Simulation summary

1. NaAgCo2O4 (C2/m): PET-MAD-S 1.6 (machine-learned potential) B_0 168 GPa
2. V4Fe4Bi3Sb (P-43m): DFT (r2SCAN) B_0 158 GPa
3. Ga3AlB2P6 (Cm): PET-OMAD-S (machine-learned potential) B_0 99 GPa
4. Ca3AsBr3 (Pm-3m): DFT (LDA) B_0 43 GPa
5. cubic perovskite strontium hafnium oxide: PBE+U B_0 164 GPa
6. Ge3As4 (P-43m): DFT (LDA) B_0 59 GPa
7. Sn2Ge3 (Cm): GFN1-xTB (tight binding) B_0 64 GPa
8. ZrTiSn2 (Pmn21): PET-MAD-S 1.6 (machine-learned potential) B_0 97 GPa
9. BaCa2PbO (P4/mmm): MACE-MPA-0 (machine-learned potential) B_0 44 GPa
10. Ir3TeSe5 (Cm): PET-OMat-S (machine-learned potential) B_0 90 GPa
11. SnZnSe2 (R3m): DFT (LDA) B_0 32 GPa
12. TaNb (P21/m): DFT (PBEsol) B_0 197 GPa
13. TiCoNi2Si2 (Pmc21): DFT (LDA) B_0 206 GPa
14. In5P3Sb2 (R3m): PET-OMat-S (machine-learned potential) B_0 45 GPa
15. palladium: DFT (PBE) B_0 170 GPa; vs experiment: bulk modulus 195 GPa (corrected for zero-point effects)
16. AlGa5As6 (P31m): PET-MAD-S 1.6 (machine-learned potential) B_0 66 GPa